revPBE predicts that LuGa2AlO6 (lutetium gallium aluminum oxide) [Cm] has an electron effective mass of 0.33 m_e.
GGA-PBEsol gives SrAl2ZrO6 (strontium aluminum zirconium oxide) [I-42m] an electron effective mass of 1.28 m_e.